When Au replacing Ir in L12 Ir₃Ta in Pm3̄m, #221 (1 in every 24 substituted) is calculated with DFT-LDA, the electronic density of states near the Fermi level (within about 0.4 eV) is 0.397 states/eV per atom.
When the (001) facet of Pd₅Te₂ in C2/m, #12 (d_slab = 11.8 Å) is calculated with r2SCAN meta-GGA (remark: doubtful: a label or description may not fit the structure that was computed), the electron work function is 4.60 eV.
We ran DFT (PBEsol) on a thin film exposing the (100) face of RhAs (thickness ~11 Å, P replacing the outermost As atoms) and found that its electronic density of states near the Fermi level (within about 0.2 eV) is 0.558 states/eV per atom.
When Zn₂AgLiPd₂Ba₂ in Pm, #6 is calculated with DFT (PBEsol), the volume per atom is 23.7 Å³/atom.
We ran DFT (PBEsol) on the (001) surface of wolframite-type FeVO4 in P2/c (4.8 Å film) (remark: not the ground state) and found that its specific surface energy is 0.57 J m⁻².
We ran HSE12s on a neutral Ni-on-Cu antisite (next to 12 Cu, 1 La and 1 Ni) in LaNiCu11 in P-1 (26-atom cell) and found that its electronic density of states near the Fermi level (within about 0.4 eV) is 0.276 states/eV per atom.
We ran HSE06 hybrid DFT on InZr₂ in P6₃/mmc, #194 and found that its electronic density of states near the Fermi level (within about 0.2 eV) is 0.796 states/eV per atom.
We ran OFR2 on BiLa₄AsPTe in P2/m, #10 and found that its electronic density of states near the Fermi level (within about 0.4 eV) is 0.351 states/eV per atom.
When Nb2Rh3Zn in P4/mmm is calculated with DFT-LDA, the electronic density of states near the Fermi level (within about 0.2 eV) is 0.808 states/eV per atom.
We ran DFT (PBEsol) on Pd replacing Sc in thortveitite-type Sc₂Si₂O₇ (dopant: Pd, 10%) and found that its net spin magnetisation per cell is 1 μ_B and its maximum local spin moment is 0.572 μ_B.
When the (010) facet of HfFe₂Si₂ in Pbcm, #57 (d_slab = 6.9 Å) is calculated with SevenNet-l3i5 (machine-learned potential), the specific surface energy is 2.34 J m⁻².
When In replacing Zn in Zn₂RuSc₂ in I4/mmm, #139 (1 in every 10 substituted) is calculated with r2SCAN meta-GGA, the electronic density of states near the Fermi level (within about 0.4 eV) is 0.381 states/eV per atom.
When RbCsBr₂F₂ in Cmcm, #63 is calculated with DFT (PBEsol), the incompressibility is 20 GPa.
We ran DFT (PBEsol) on the (100) surface of MoFe4 in I4/m (9.6 Å film) and found that its electron work function is 4.57 eV.
We ran r2SCAN meta-GGA on Bi₄Ag₄Pb₃Ca in Cm, #8 and found that its electronic density of states near the Fermi level (within about 0.4 eV) is 0.233 states/eV per atom.
When the (010) surface of TiNbMoCo in Imm2 (6.4 Å film) is calculated with HSE06 hybrid DFT, the electron work function is 4.36 eV.
We ran DFT-LDA on Bi replacing Se (site 3 of 3) in SnPb₄S₂Se₃ in R3m, #160 (1 in every 12 substituted) (remark: doubtful: it includes the strain energy of another functional's geometry) and found that its ΔE_sub is 1.88 eV.
We ran optB88-vdW on Co substituting for Ni in CuNiP in F-43m (1 in 8) (remark: doubtful: it includes the strain energy of another functional's geometry) and found that its ΔE_sub is 0.08 eV.
When a neutral Ga vacancy (next to 3 P and 1 Sb) in Ga5P4Sb in I-4 (30-atom cell, from the pure elements) is calculated with DFT (PBEsol), the ΔEf is 3.34 eV.
We ran HSE06 hybrid DFT on Mn replacing Ti in AlGaNbTi in Pmmm, #47 (1 in every 8 substituted) (remark: doubtful) and found that its ΔE_sub is 0.85 eV.
When NiRh₂Ge in Fm3̄m, #225 is calculated with r2SCAN meta-GGA, the formation energy per atom is -0.32 eV per atom.
We ran HISS+SOC on the (100) facet of TiCs₂ClBr₅ in I4mm, #107 (d_slab = 3.7 Å) and found that its calculated band gap is 3.48 eV.
We ran r2SCAN meta-GGA on a neutral Y-on-Al antisite in AlZnY₂ in P4/mmm, #123 (supercell size: 32 atoms) and found that its electronic density of states near the Fermi level (within about 0.4 eV) is 0.754 states/eV per atom.
We ran r2SCAN meta-GGA on a neutral vacancy on the vanadium sublattice in Cr₅V₃ in Im3̄m, #229 (supercell size: 32 atoms) and found that its electronic density of states near the Fermi level (within about 0.4 eV) is 0.839 states/eV per atom.